[r2SCAN molecular dynamics] (100)-oriented Si (2×1 reconstruction, starting termination of one H per dimer atom, subsequent HF uptake of 2.5 nm⁻²), recoil ejection of F from the surface, kick along the outward normal to the F atom, which has 1 F-Si bond to the surface and is outermost, 1.18 nm² cell at 0 K, one trajectory after a recoil of 5.077 eV (remark: may be off, as the trajectory didn't conserve energy well): angle of its flight from the normal (as the F3Si comes clear) = 29 degrees, kinetic energy of its lateral motion (as the F3Si comes clear) = 0.07 eV, kinetic energy of its rotation and vibration (as the F3Si comes clear) = 0.85 eV, kinetic energy of the slab (as the F3Si comes clear) = 0.24 eV, largest displacement in the slab (as the F3Si comes clear) = 0.48 Å
[HSE06//r2SCAN+rVV10] slab of AlN(0001) passivated with OH on ¾ of its uppermost Al atoms and H2O on the remaining ¼, at an added HCl coverage of 1.0 per nm², 1.00 nm² cell (remark: a rebuilt layer, which a real surface needn't reach; the polar slab has an unscreened field; the starting surface has a lower form): highest occupied level of the slab's upper half (relative to vacuum) = -8.14 eV, lowest unoccupied level of the slab's upper half (relative to vacuum) = -2.34 eV